Simulation summary

- F on O's site in amorphous InGaZnO4, at an O site originally bonded to Zn at 1.96 Å, In at 2.03 Å, In at 2.08 Å: HSE06 (relaxed in HSE06) (remark: a learned potential made the glass; not checked against measurements; one site in one model) reaction energy for filling the oxygen vacancy with ½F2 (charge state 0 → +1, Fermi level at the CBM, negative if favorable) -3.70 eV, reaction energy for filling the oxygen vacancy with ½F2 (charge state +2 → +1, Fermi level at the CBM, negative if favorable) -3.88 eV